Re3Tc (Pm-3m, no. 221)
functional: PBEsol with the coupling to phonons
Sommerfeld constant γ: 17.50 mJ/(mol K²)

AgBiSCl2 (Cmcm, no. 63)
functional: r2SCAN
ε_∞ (r2SCAN): 6.53

NiSi6 (P-3m1, no. 164)
functional: r2SCAN
magnetization M: 0.00 Bohr magnetons per atom

Ba4SnS4F4 (I-42m, no. 121)
functional: PBEsol
cell volume per atom: 24.4 Å3/atom

CuPN2 (I-42d)
functional: HSE06
cell volume per atom: 9.6 Å3/atom

rock-salt InAs
functional: r2SCAN
ħω_p (r²SCAN): 6.79 eV
r2SCAN resistivity of a square wire of width 8 nm at 300 K: 43.4 μΩ cm
r2SCAN electron-phonon resistivity at 77 K in the Ziman approximation: 7.27 μΩ cm
temperature coefficient of the phonon-limited resistivity at 300 K in r2SCAN: 0.34 % per K
electron transport lifetime τ_tr at 300 K (Drude model, r2SCAN): 3.1 fs
resistivity ratio of the least conductive to the most conductive direction at the r2SCAN level: 1

Zn2SeS (P-4m2, no. 115)
functional: r2SCAN
ΔE_f: -0.91 eV atom⁻¹

Ni2TaAl (Fm-3m, no. 225)
functional: r2SCAN
r2SCAN resistivity of a square wire of width 8 nm at 300 K: 73.2 μΩ cm

Li2CdGeO4 (Pmn2_1, no. 31)
functional: r2SCAN
max. k_t²: 9.7 %
d_33,max: 11.9 pC/N
piezoelectric coefficient e_33 along the direction of its maximum: 1.02 C/m²
highest e31,f of a substrate-clamped film: 1.10 C/m²
maximum longitudinal piezoelectric voltage coefficient: 137.2 mV m/N
maximum energy harvesting figure of merit e31,f²/ε: 15.9 GPa

Bi2Po2Te (P-3m1, no. 164)
functional: r2SCAN+D4
magnetization M: 0.00 Bohr magnetons per atom

Nb6GeSb (Pm-3, no. 200), (211) surface plane
functional: r2SCAN
WF: 3.77 eV

LiPd2Ag2 (R-3m, no. 166)
functional: r2SCAN
phonon contribution to the resistivity at T = 300 K along the best-conducting axis: 2.95 μΩ cm
ratio of the largest to the smallest principal resistivity: 2.90
r2SCAN electron-phonon resistivity at 77 K in the Ziman approximation: 0.64 μΩ cm
temperature coefficient of the phonon-limited resistivity at 300 K in r2SCAN: 0.36 % per K
electron transport lifetime τ_tr at 300 K (Drude model, r2SCAN): 33.2 fs
ħω_p (r²SCAN): 6.25 eV

CsBeB3N4 (P6_3/mmc, no. 194)
functional: r2SCAN
ΔE_f: -1.24 eV atom⁻¹

Cd3Ti4S8Cl6 (C2/m)
functional: an independent-particle absorption spectrum (r2SCAN+D4, shifted to HSE06's gap)
ε_∞ (IPA): 7.40
independent-particle birefringence Δn in the long-wavelength limit: 0.506
n(0) (IPA): 2.72
calculated blueshift of the optical absorption onset from the electronic band gap: 0.43 eV

Sr3Ca3C6S2 (P2_1, no. 4)
functional: BEEF-vdW
density ρ: 3.11 g/cm³

NaSi2P5 (C2/m)
functional: r2SCAN+rVV10
ΔE_f: -0.26 eV atom⁻¹

LiMg2Ga (I4/mmm, no. 139)
functional: r2SCAN, for the best-conducting or the mean polarisation
energy of the first plasmon for the polarisation of highest conductivity or averaged over polarisations: 12.21 eV

Cd6PtO8 (Fm-3m, no. 225)
functional: r2SCAN
electron effective mass: 0.22 m₀

PtAg3 (Pm-3m, no. 221)
functional: r2SCAN, from the Fermi surface
average Drude plasma frequency: 7.18 eV

Ni3Cu (Pm-3m)
functional: r2SCAN
density ρ: 9.30 g/cm³
decomposition energy (negative if stable): 54 meV atom⁻¹
cohesive energy of the solid: 4.41 eV atom⁻¹
electronic DOS g(E_F): 0.83 per eV per atom

Y3GaS6 (Cmc2_1, no. 36)
functional: r2SCAN
cell volume per atom: 22.9 Å3/atom

Ba5Ca3Nb9O27 (Cm)
functional: r2SCAN
cell volume per atom: 14.2 Å3/atom

Ca2Pd2Cd (Immm, no. 71)
functional: r2SCAN
solar absorptivity of a planar surface: 38 %
plasmonic FOM (−Re ε/Im ε) at 633 nm: 0.39
633 nm reflectivity: 52 %
daylight transmittance at a film thickness of 10 nm: 41 %
reflectance contrast between polarisations at 633 nm: 11 points
principal plasma energy ratio ħω_p,mid/ħω_p,max: 0.80

Ag3O4 (Cmmm, no. 65)
functional: r2SCAN
ΔE_f: 0.12 eV atom⁻¹